At the DFT (PBEsol) level, AlN7Sc4Y2 [C2/m, monoclinic] (remark: doubtful: it includes the strain energy of another functional's geometry) shows a ΔE_mix vs. C2/m Y3Sc4N7 and C2/m Al3Sc4N7 of 60.67 meV per atom.